Calculated properties

bilayer of WSSe (Se-W-S from the bottom) on WSSe (S-W-Se from the bottom) midway between AbA BcB and AbA CaC stacking, registry given bottom first, anions in caps, applied Ez = D/ε0 with z pointing up, frozen ions by rev-vdW-DF2 (remark: not checked against measurements) -> energy relative to AbA BcB stacking at 2 V/nm 14.00 meV per unit cell
2L MoSe2 (R-type, midpoint of the AbA BcB → AbA CaC path), registry given bottom first, anions in caps, applied Ez = D/ε0 with z pointing up, frozen ions by rev-vdW-DF2 (remark: not checked against measurements) -> energy relative to AbA BcB stacking at 2 V/nm 16.80 meV per unit cell